Calculated properties

Within r²SCAN, Li3CmSb2 (space group P-3m1) is found to have a formation energy with SOC of -0.920 eV per atom and a DOS(EF) (with SOC) of 0.04 per eV per atom.

yttrium manganese aluminum sulfide (YMnAlS4) (space group Imma) was studied in r²SCAN, where its C44 equals 39.0 GPa, its C55 equals 40.0 GPa and its C66 equals 27.9 GPa.

zirconium iridium boride (ZrIr3B4) (space group P6_3/m) was studied in r²SCAN, where its wavelength of the reflectance dip equals 460 nm and its reflectivity at the dip wavelength equals 45 %.

Within r²SCAN, the Mg-Pt-Zn compound MgPtZn (space group Imma) is found to have an incompressibility of 128 GPa.

manganese hafnium nitride (MnHfN2) (space group I4_1/amd) was studied in r²SCAN, where its DOS(EF) (with SOC) equals 0.16 per eV per atom and its cohesive energy per atom with spin-orbit coupling (SOC) equals 6.03 eV per atom.

Within r2SCAN+rVV10 shifted to the HSE06 gap, cesium lithium thallium chloride (Cs2LiTlCl6) (space group Fm-3m) is found to have a long-wavelength index of refraction of 1.83, an optical permittivity ε_opt of 3.35, a refractive index n (λ = 589 nm) of 1.89, a V-number of 17, a direct optical absorption onset E_onset at 1 μm⁻¹ of 3.17 eV and a computed optical absorption onset relative to Eg of 0.29 eV.

the Gd-Zn-Ga compound GdZnGa (space group P6_3/mmc) was studied in r²SCAN, where its L* value equals 74, its color coordinate a* equals 4, its color parameter b* equals 3 and its CIELAB chroma C* equals 5.

Within r2SCAN+rVV10, Ba4PdBi8 (space group Pmm2) is found to have an electron occupation of the 5p subshell per barium atom of 6.0, an occupied Ba 5p band center relative to the Fermi level of -13.86 eV, an electron occupation of the 4d subshell per palladium atom of 9.4, an occupied Pd 4d band center relative to the Fermi level of -3.27 eV, an electron occupation of the 6s subshell per bismuth atom of 1.9 and an occupied Bi 6s band center relative to the Fermi level of -10.74 eV.

Within r²SCAN, the Ti-V compound Ti4V3 (space group P2_1/m) is found to have a PDOS(EF) of titanium 3d orbitals per eV per atom of Ti of 0.80 and a PDOS(EF) of vanadium 3d orbitals per eV per atom of V of 0.58.

Within r²SCAN, the Hf-Co-Sn compound HfCo4Sn (space group F-43m) is found to have a net spin moment of 1.00 μB/atom.

europium aluminum germanide (EuAl2Ge) (space group Pnma) was studied in r²SCAN, where its net spin moment equals 0.00 μB/atom.

thallium calcium magnesium bromide (Tl2CaMgBr6) (space group R-3) was studied in r2SCAN + spin-orbit coupling, where its SOC-induced valence-band spin splitting equals 0.00 meV, its α (VB spin splitting) equals 0.00 eV Å, its SOC-induced conduction-band spin splitting equals 0.00 meV and its spin-splitting coefficient α for conduction electrons equals 0.00 eV Å.